Calculated properties

| compound | space group | functional | long-time d-shell moment in the paramagnet (maximum over sites) [μB] | maximum instantaneous local moment of a d shell [μB] | quasi-particle mass in units of the bare band mass |
|---|---|---|---|---|---|
| hexagonal Ta5NbN6 | P-62m | PBEsol+DMFT | 0.079 | 1.569 | 1.013 |
| rock salt titanium nitride | Fm-3m | PBEsol+DMFT | 0.086 | 1.426 | 1.183 |